Calculated properties

DFT (r2SCAN) predicts that Fe_Ti in anatase TiO2 (space group I41/amd, No. 141) (in its lowest form at each charge) (remark: one charge would lose its carrier to a band; not checked against measurements) has a double acceptor level (-/2-) above E_v of 2.71 eV, a pressure derivative of the (-1/-2) level position above the valence-band maximum of 6 meV/GPa and a ∂(E_CBM − ε(-1/-2))/∂P of -9 meV/GPa.
r2SCAN ΔSCF gives Bi_Hf in baddeleyite-type HfO2 (charge -1, atom: Bi with 7 O at 2.17 to 2.49 Å, part of the defect) (remark: such values missed their lab check, which had only other elements; the frozen core may make Bi's shifts too large) an initial-state Bi 4f binding-energy shift with respect to the Bi_Hf defect with charge +1 of -1.80 eV.
PBE0-D4//rev-vdW-DF2 predicts that solid Ir(C15H27Si)(C6H10) (C15H27Si has SMILES Cc1c(C)c([Si](C)(C)C(C)(C)C)[c-](C)c1C, C6H10 has SMILES C=C(C)C(=C)C) (molecular crystal, space group P-1, 2 formula units per primitive cell, hypothetical packing copied from the Rh analogue) (remark: the same calculation in rev-vdW-DF2 missed its lab check on differences between like compounds) has a static energy of sublimation ΔE_sub, phonons and molecular vibrations excluded of 107.8 kJ mol⁻¹, an enthalpy of sublimation at 298 K, estimated as the static sublimation energy minus 2RT of 102.9 kJ mol⁻¹ and a D4 vdW part of the vibrationless sublimation energy of 127.4 kJ mol⁻¹.
ωB97X-D3(BJ) predicts that the reactant complex of the gas-phase abstraction Ru(C6H6)(chd) + OH → Ru(cyclo[CH2CHCHCHCHCH])(C6H6) + H2O (doublet; chd: 1,3-cyclohexadiene) has an entropy change from the isolated reactants at 298 K and 1 bar of -148.0 J/(mol K), a d(Ru–O) of the additional bond between the reactants of 1.94 Å, a Mayer bond order of the additional Ru–O bond between the two reactants of 0.89, a Hirshfeld group charge Q of the atoms originating from the first reactant of 0.32 e and a spin density summed over the first reactant's atoms of 0.85.
DFT (r2SCAN) predicts that wurtzite GaN doped with 8.33% Lu on the cation sites ((0001) film at -2% biaxial strain, one quasi-random Ga44Lu4N48 cell) (remark: not checked against measurements) has a static k value perpendicular to the c-axis at fixed strain of 9.42 and a clamped static relative permittivity along the c axis of 10.80.
DFT-PBEsol predicts that (In, F) co-doped rutile TiO2 with 1 In replacing Ti and 1 F replacing O in 8 formula units (lowest arrangement found, stress-free, space group Cm, the ideal rutile cell's axes a ≤ b) (remark: not checked against measurements; undoped rutile TiO2 comes out much too soft; includes local shifts around the defects) has an average a-axis polar displacement of titanium atoms of 0.019 Å, a b component of the average Ti polar displacement of 0.019 Å and an average polar displacement of Ti along c of 0.013 Å.
DFT (r2SCAN) predicts that Si substituting for Al at the metastable form of the coincidence interface of IrAl(110) with O-terminated α-quartz SiO2(0001) (one solute atom per 1.27 nm², matched at 10:6 surface cells, rotated by 0°, SiO2 strained by 1.4% and -0.6%) (remark: not checked against measurements; an idealized interface, with no sites tried inside the SiO2; the partner has distorted; the clean interface may be only metastable; the host has moments that may be an artifact) has an energy of the solute at its most stable segregation site minus that on a substitutional site in bulk IrAl of -1.43 eV.
r2SCAN+rVV10 predicts that the reaction Ta(NMe2)5 → Ta(NMe2)4* + NMe2* (Ta(NMe2)5 = pentakis(dimethylamido)tantalum) on pristine Co(0001) (0.84 nm² cell) (remark: this method missed its lab check on barriers; crowded by its periodic images) has an activation barrier from the adsorbed state of 0.55 eV and a transition-state energy referenced to the reactants at infinite separation of -0.86 eV.
DFT (r2SCAN) gives YZnSn2 (space group P4/nmm, No. 129) (r2SCAN structure) a ρλ along the a axis at constant λ of 13.0 ×10⁻¹⁶ Ω m², a c-axis ρ₀λ figure of merit in the constant-mean-free-path approximation of 23.6 ×10⁻¹⁶ Ω m² and a ρ×λ figure of merit (constant mean free path, from the isotropic average of the conductivity tensor) of 15.3 ×10⁻¹⁶ Ω m².
scalar-relativistic LDA gives the H–Al pair (neutral atoms, isolated) (lowest electronic state found, relative to the separate atoms) (remark: not checked against measurements) an interatomic potential at 0.25 Å of 216.4 eV, an interatomic potential at 0.3 Å of 148.9 eV, an interatomic potential at 0.35 Å of 108.1 eV, an interatomic potential at 0.4 Å of 81.88 eV, an interatomic potential at 0.45 Å of 63.92 eV and an interatomic potential at 0.5 Å of 50.86 eV.
r2SCAN-D4//ωB97X-D3(BJ) gives the gas-phase electron-impact dissociative ionization NbF + e⁻ → F⁺ + Nb + 2e⁻ (remark: not checked against measurements) a thermodynamic threshold (T = 0 K) of 23.36 eV.
transition-state theory on HSE06-D3(BJ)//r2SCAN+rVV10 gives the reaction Cl* + H* → HCl(g) (recombinative desorption) at neighbouring atoms of two dimers in one row (Si-Cl and Si-H) on H-precovered Si(001)-(2×1), reaction site excepted, with one As atom in the subsurface directly under the site (2.36 nm² cell) (remark: r2SCAN+rVV10 missed its lab check on barriers; its electronic state is in doubt; the products lie above the transition state) a log10 of the rate coefficient for crossing the barrier, in s⁻¹, at 400 °C of -1.0, a log10 of the rate coefficient for crossing the barrier, in s⁻¹, at 600 °C of 2.3, a log10 of the rate coefficient for crossing the barrier, in s⁻¹, at 800 °C of 4.4 and a log10 of the rate coefficient for crossing the barrier, in s⁻¹, at 1000 °C of 5.8.
scalar-relativistic CCSD(T) predicts that the Be–Rb pair (neutral atoms, isolated) (lowest electronic state found, classical scattering by the repulsive part of the potential, by centre-of-mass energy) (remark: not checked against measurements) has a transport cross section at 100 eV of 2.45 Å², a transport cross section at 300 eV of 1.21 Å², a transport cross section at 1000 eV of 0.507 Å² and a transport cross section at 3000 eV of 0.193 Å².
DFT-PBEsol predicts that perovskite-type SrTiO3 in which zirconium replaces 1 of the titanium atoms in 4 formula units ((111) film clamped to the lattice of SrRuO3, space group P1, pseudocubic axes a ≤ b ≤ c) (remark: not checked against measurements; for one orientation of the dopants) has a lattice constant a of 3.909 Å, a unit cell parameter b of 3.920 Å, a unit cell parameter c of 3.952 Å, a V/f.u. of 60.53 Å³, an average cation–anion–cation bond angle between linked octahedra of 165.5 deg and a maximum deviation of the cell angles from 90° of 1.0 deg.
hybrid DFT (HSE06) gives W_Si in zinc-blende GeSi (space group F-43m, No. 216) (ordered model, neutral, 2 unpaired electrons) (remark: from a small supercell, whose images affect the defect strongly) a W–Ge interatomic distance (4 closest Ge neighbours) of 2.48 Å and a k_stretch(W–Ge) for the 4 nearest Ge atoms of 10.3 eV/Å².
HISS predicts that a single F-for-O substitution in an amorphous oxide with cation composition In:Ga:Zn = 3:2:1 (at an O site originally bonded to In at 2.08 Å, In at 2.13 Å, In at 2.27 Å, Fermi level at the conduction band minimum, against ½F2 and ½O2) (remark: a learned potential made the glass; not checked against measurements; one site in one model) has an E_f (q = +1) of -1.06 eV and an E_f (q = -1) of -0.71 eV.